Computed values

the reaction (CH3)3CNH2* → (CH3)3CNH* + H* on Mo(110) precovered with 1.8 CH2CHCHCH2 per nm² (1.12 nm² cell) was studied in harmonic transition-state theory on rev-vdW-DF2 (remark: this method missed its lab check on clean surfaces' barriers; the layer has a lower arrangement that the search missed; may be too fast, as any rise to the separated fragments isn't counted), where its log10 of the forward rate coefficient in s⁻¹ at 200 °C equals 7.6, its log10 of the forward rate coefficient in s⁻¹ at 300 °C equals 8.5 and its log10 of the forward rate coefficient in s⁻¹ at 400 °C equals 9.1.

interstitial O near the interface of SiO2 on the polar faces of GaN (0.2 Å into the GaN from interface 1, the Ga face, (0001), of GaN against SiO2, bonded to 4 Ga at charge +2, bonded to 3 Ga at charge -2) was studied in hybrid DFT (HSE06) (remark: one site in one model; includes a wider rearrangement of the stack; the defect moves or rebonds away from this site; its depth differs with its charge; this method missed its lab check), where its (+1/0) charge transition level above the VBM of amorphous SiO2 equals 2.38 eV and its separation between the amorphous SiO2 conduction-band edge and the +1/0 trap level, E_C − E_t equals 5.09 eV.

an additional C atom in a-Ru80P20 (mean over cells) was studied in DFT (r2SCAN) (remark: not checked against measurements; a learned potential made the glass), where its zero-point correction to the activation energy of diffusion equals -0.01 eV.

An F atom (in C5HF6O2; bonded to C; 3.2 Å above the adsorbate-free surface's top heavy atom; one of 3 alike) of reacted hexafluoroacetylacetone (enol) (split into C5HF6O2 (on Y) and H (on O)) on fluorinated bixbyite Y2O3(111) surface (3.1 bridging F/nm²) (coverage 0.52 per nm²) was studied in r²SCAN+rVV10 (remark: other products may be lower), where its bond distance R(F–C) equals 1.33 Å.

Within r²SCAN+rVV10, the etch step (*Si)SiF3 + H2O(g) → *SiH + SiF3(OH)(g) (H2O breaking the last Si-Si back bond; once the site has reacted with 2 F2) on (110)-oriented silicon in which every top surface atom carries one F atom (1.25 nm² cell) (remark: its k-points omit Γ, so the gap may be too wide; may include the relief of strain in an etched pit) is found to have a highest occupied eigenvalue of the reacted slab, referenced to the vacuum level, with no gas-phase products present of -7.02 eV and a bottom of the slab's unoccupied states relative to vacuum at the end of the step, with any evolved gas removed of -5.01 eV.

a (001) superlattice of perovskite BaTiO3 and BaSnO3 (3 and 1 cation planes in turn, stress-free, space group Amm2, pseudocubic axes a ≤ b) was studied in r²SCAN+rVV10 (remark: not checked against measurements), where its average a-axis polar displacement of titanium atoms equals 0.140 Å, its average polar shift of Ti in the b direction equals 0.140 Å and its average polar displacement of Ti along c equals 0.000 Å.

Within HSE06 ΔSCF on r²SCAN+rVV10 geometries, a C atom (in C2H5; bonded to 2 H and C, and to Ga of the surface) of reacted AlEt3 (split into C4H10Al (on Ga and O) and C2H5 (on Ga)) on pristine (010) facet of β-phase Ga2O3 (coverage 0.73 per nm²) (remark: not checked against measurements; the surface is metastable, as it has a lower form; other products may be lower) is found to have a C 1s CLS (ref. C bonded to 2 H, C and Al in AlEt3 gas) of 0.00 eV.

The B-vacancy pair (B_Si–V_Si) in 3C-silicon carbide (in its lowest form at each charge) was studied in DFT (r2SCAN) (remark: the spin is unsure; not checked against measurements), where its lowest principal value of the force dipole tensor at defect charge q = -1, Fermi level at the top of the valence band (positive when it dilates the crystal) equals -6.1 eV, its second-largest principal value of the elastic dipole tensor P_ij at q = -1 with the Fermi level at the valence band edge (positive sign for expansion) equals -3.8 eV and its highest elastic dipole principal value for the defect with charge -1, Fermi level at the top of the valence band (expansion positive) equals -3.6 eV.